Computed values

1. surface-fluorinated (1̄11)-oriented monoclinic HfO₂ (fluorine areal density 18.3 nm⁻²), surface Hf atom (bonded to 3 O, 4 F and H; 2.1 Å below the adsorbate-free surface's top heavy atom) beside intact adsorbed SiH2(NHtBu)2, adsorption density 0.76 nm⁻²: HSE06 ΔSCF on r²SCAN+rVV10 geometries (remark: its lab check passed, but had no case like this; the surface is metastable, as it has a lower form; a bond of the surface opens; less sure, as electrons probably drifted into a level that the hole pulls down; less sure for a transition metal in a compound) core-level Hf 4f7/2 binding-energy shift (relative to the substrate's own line) 0.63 eV